formula  symmetry  case  theory  remark  result
Y2Hf2N3  C2/m  -  SevenNet-0 (machine-learned potential)  without LO-TO splitting  highest-frequency Γ mode without LO–TO splitting 492 cm⁻¹
ordered Zr0.5Ti0.5O2  P21  -  rigid-ion Morse (force field)  doubtful  volume 10.7 Å³ per atom
Co5Ga6  C2/m  neutral Ga vacancy (12-fold site), 33-atom cell  HSE06  -  density of states N(E) averaged over approximately EF ± 0.4 eV 0.286 states/eV per atom
Pt1 Ru1  R-3m  -  r2SCAN  -  density of states N(E) averaged over approximately EF ± 0.2 eV 1.349 states/eV per atom; Fermi velocity averaged over the Fermi surface 4.486 10⁵ m/s
Al1 Ga1 Sc1(1 0 0) surface  Pnma  slab thickness = 9.9 Å  r2SCAN  -  mean nearest-neighbour (NN) spacing 2.637 angstrom; slab thickness between the outermost nuclei 9.387 angstrom; minimum atomic pair distance r_min 2.495 angstrom
Nb1 W2  Cmmm  -  r2SCAN  -  volume 16.5 Å³ per atom
Mo2 S1 Se1 Te4 W1  Cm  -  rev-vdW-DF2  -  volume 23.8 Å³ per atom
Ba1 Ge1 Ni1(0 1 0) surface  Pnma  slab thickness = 4.2 Å  vdW-DF2  -  E_vac − E_VBM 2.98 eV